First-principles data

MGGAC predicts that the (010) facet of WVO$_4$ in Pbcn (film 16.6 angstroms in thickness) (remark: not the ground state; doubtful: the cells may be in different spin or electronic states, so their differences needn't come from the stated change) has a net magnetic moment of 0.39 μB per atom.

LDA gives Sc$_3$Ni$_2$Cu$_3$ in P$\bar{6}$2m a density of states within about 0.4 eV of the Fermi level of 0.728 states/eV per atom.